Simulation summary

PmAg2PuO6 (R-3, rhombohedral) / r2SCAN / hole effective mass mh* in the (001) plane 8.4 m_0 / hole eff. mass (c direction) 8.6 m_0
YAuGeS3 (Cmcm) / r2SCAN / hole mass along the b-axis 0.35 m_0 / hole effective mass along [100] 0.51 m_0 / hole eff. mass (c direction) 1.9 m_0
Ba2AlNbS6 (R-3m, rhombohedral) / r2SCAN / hole effective mass mh* in the (001) plane 0.56 m_0 / hole eff. mass (c direction) 1.2 m_0
Sr5SeS4 (C2/m, monoclinic) / r2SCAN+rVV10 / hole mass along the b-axis 0.70 m_0 / hole mass mh at 4 degrees from [10−1] 0.98 m_0 / mh* (21° from c*) 1.3 m_0
AgMnInTe3 (Cm) / r2SCAN+rVV10 / hole mass along the b-axis 0.27 m_0 / hole eff. mass (c direction) 1.8 m_0 / hole effective mass perpendicular to the bc plane 25 m_0
ZnZrCl6 (P-31c, trigonal) / r2SCAN+rVV10 / hole effective mass mh* in the (001) plane 4.3 m_0 / hole eff. mass (c direction) 15 m_0
Ba4BiTe2Cl (I4/mmm, tetragonal) / r2SCAN+rVV10 / hole effective mass mh* in the (001) plane 0.35 m_0 / hole eff. mass (c direction) 0.63 m_0
Ba2Al6O11 (Pnnm, orthorhombic) / r2SCAN / hole effective mass along [100] 11 m_0 / hole eff. mass (c direction) 45 m_0